DFT results

MS1 gives the (110) surface of MgHfNi2Bi2 (I-42d) (8.7 Å film) a computed band gap of 0.00 eV. HSE predicts that WO3 (P21/m) has a computed band gap of 2.02 eV. In the lab, WO3 (phase not stated) shows a band gap of 2.8 eV (orthorhombic). HSEsol gives InZnCsCl6 (P312, #149) a computed band gap of 5.06 eV. HSE gives the (001) surface of BaSnF6 (Fm-3m) (4.5 Å film) a computed band gap of 7.72 eV.